Task: estimate the r²SCAN+rVV10 result for one Nb atom on free-standing graphene with a divacancy whose 4 rim atoms are replaced by N and O in turn (at the transition state for passing through) (remark: the spin state depends on the k-mesh).
Answer: Hirshfeld magnetic moment of Nb 1.60 μB and total spin magnetic moment 1.99 μB